{"compound": "bayerite AlH3O3", "space_group": "P21/c, #14", "method": "r²SCAN+D4", "volume per atom [Å³ per atom]": 7.2}
{"compound": "In8SeS5Cl6", "space_group": "P31m", "method": "r²SCAN+rVV10", "volume per atom [Å³ per atom]": 27.0}
{"compound": "Au14C16PSZr32", "space_group": "P21/m, #11", "method": "r2SCAN", "volume per atom [Å³ per atom]": 16.8}
{"compound": "C2HgPS2Ta4", "space_group": "P-6m2, #187", "method": "r2SCAN", "volume per atom [Å³ per atom]": 16.6}
{"compound": "Hf2PdTe4", "space_group": "P-3m1, #164", "method": "r²SCAN+rVV10", "volume per atom [Å³ per atom]": 26.5}
{"compound": "SmTa3O9", "space_group": "Pmc21", "method": "r2SCAN", "volume per atom [Å³ per atom]": 13.5}
{"compound": "BaPd2Sn", "space_group": "Pnma, #62", "method": "r2SCAN", "volume per atom [Å³ per atom]": 25.2}
{"compound": "KRbSi2", "space_group": "P23, #195", "method": "r2SCAN", "volume per atom [Å³ per atom]": 33.3}
{"compound": "ZnBe4O5", "space_group": "P21", "method": "r2SCAN", "volume per atom [Å³ per atom]": 7.7}
{"compound": "La6Pd7Se3", "space_group": "P4/mmm", "method": "r2SCAN", "volume per atom [Å³ per atom]": 23.6}
{"compound": "Ni8Ru", "space_group": "I4/mmm, #139", "method": "r2SCAN", "volume per atom [Å³ per atom]": 11.0}
{"compound": "Cu2HfNd3O28PS3Te4", "space_group": "P1, #1", "method": "HSE06", "volume per atom [Å³ per atom]": 14.0}